DFT results

We ran PBEsol on the Σ33 (225)[1-10] symmetric tilt grain boundary in rock-salt TiN (remark: not checked against measurements) and found that its work of separation is 2.88 J/m². We ran HSE06 on a P vacancy defect in gallium phosphide (GaP) (in its lowest form at each charge) (remark: not checked against measurements) and found that its change in formation energy at a hydrostatic volume change of -1.5% (charge -1, Fermi level at the valence band top) is -179 meV, its change in formation energy at a hydrostatic volume change of +1.5% (charge -1, Fermi level at the valence band top) is 158 meV, its change in formation energy at -2% biaxial strain in the (001) plane in the most favourable orientation (charge -1, Fermi level at the valence band top) is -797 meV, its change in formation energy at +2% biaxial strain in the (001) plane in the most favourable orientation (charge -1, Fermi level at the valence band top) is -98 meV, its change in formation energy at -1% strain under uniaxial stress along [110] in the most favourable orientation (charge -1, Fermi level at the valence band top) is -226 meV and its change in formation energy at +1% strain under uniaxial stress along [110] in the most favourable orientation (charge -1, Fermi level at the valence band top) is -24 meV. We ran CCSD(T)//ωB97X-D3(BJ) on dissociative ionization of gas-phase BFI₂ by electron impact to give BI₂⁺ + F + 2e⁻ (remark: not checked against measurements) and found that its thermochemical threshold energy at 0 K is 13.64 eV. We ran r2SCAN on an O atom (bonded to 1 In and 2 Ga; 3.01 Å from the defect) at interstitial H (charge +1; as a hydroxyl; nearest metals Ga at 2.4 Å, Zn at 2.7 Å, Zn at 2.8 Å, Zn at 2.9 Å and Ga at 3.0 Å) in amorphous multicomponent oxide with In, Ga and Zn cations in a mole ratio of 3:1:1 (remark: such values missed their lab check; a learned potential made the glass) and found that its quadrupole coupling C_Q of ¹⁷O is 5.84 MHz and its field-gradient asymmetry η is 0.64. We ran HSE06 on a vacancy of Zr in HfZrO4 (Pc) (net spin 1 μB at charge -1 and 0 μB at charge -2) (remark: the carrier changes its orbital on the way; the host also self-traps holes; such barriers missed their lab check, and real ones can be far lower) and found that its Marcus capture barrier (hole capture at charge -2) is 0.02 eV. We ran r2SCAN+rVV10 on the band of the antisymmetric Si-H stretch of SiH2 bonded to Ge and Si (one mode per cell) at the reacting site before the step SiH2* → SiH* + H* (bridging neighbouring atoms of two dimers in one row (Si and Ge)) on (2×1)-reconstructed Si(001) with all other surface sites left bare (2.4 nm² cell) and found that its mean length of the stretching bonds is 1.490 Å and its Cartesian force constant between the bond's two atoms (along the bond) is 16.3 eV/Å². When interstitial H in rhombohedral Bi2Te3 (R-3m) is calculated with r2SCAN+rVV10 with HSE06 band edges (remark: a lower state may be missing; spin-orbit coupling matters here, and is left out; this method missed its lab check), the transition level above valence band (+1/-1) is 0.66 eV and the transition level below conduction band (+1/-1) is 0.19 eV. We ran r2SCAN on a complex of a substitutional W impurity at the In site and a Zn antisite on the Ga site in IGZO (InGaZnO₄) (P2/m, No. 10) (with its cations ordered, in its lowest form at each charge) (remark: its two charges lie on unlike sites or axes; one charge would lose its carrier to a band; not checked against measurements) and found that its transition level above valence band (+1/0) is 2.06 eV, its pressure coefficient of the transition level's height above the valence band (+1/0) is -19 meV/GPa and its pressure coefficient of the transition level's depth below the conduction band (+1/0) is 39 meV/GPa. We ran r2SCAN on the F interstitial in alpha-gallium oxide (R-3c, No. 167) (remark: the guest may have taken a host atom's site) and found that its distance from the F atom to its nearest neighbour, Ga (charge +2) is 2.01 Å. We ran ωB97M-V//ωB97X-D3(BJ) on the gas-phase dissociative ionization e⁻ + Zr(OiPr) → Zr + OiPr⁺ (rearranged) + 2 e⁻ (remark: not checked against measurements; an atom's spin-orbit lowering may be too small) and found that its thermochemical threshold energy at 0 K is 10.40 eV. When the gas-phase reaction Zn(C2H5)F → Zn(C2H5) + F is calculated with optB88-vdW//PBE0-D3(BJ) (remark: not checked against measurements), the reaction enthalpy at 298 K is 534.9 kJ/mol. We ran r2SCAN-D4//rev-vdW-DF2 on solid C10H30O3Si7 (SMILES C[Si]12O[Si]3(C)[Si](C)(C)[Si](C)(O1)[Si](C)(C)[Si](C)(O2)[Si]3(C)C) (molecular crystal, space group C2/m, 2 formula units per primitive cell) (remark: the same calculation in rev-vdW-DF2 missed its lab check on differences between like compounds) and found that its static sublimation energy (no vibrations) is 103.4 kJ/mol, its sublimation enthalpy at 298 K (estimated as the static energy minus 2RT) is 98.5 kJ/mol and its D4 dispersion part of the static sublimation energy is 78.7 kJ/mol.